DFT results

| Compound | Symmetry | System | Functional | Remark | Result |
|---|---|---|---|---|---|
| SnSiGe2 | P3m1 | biaxially strained by +2% in the (0001) plane | r2SCAN meta-GGA | - | lattice strain Δd/d_0 of the (0001) planes -0.566 % |
| B3As2Sb | P3m1 | - | HSE06 hybrid DFT | doubtful: it includes the strain energy of another functional's geometry | ΔE_f 0.08 eV per atom |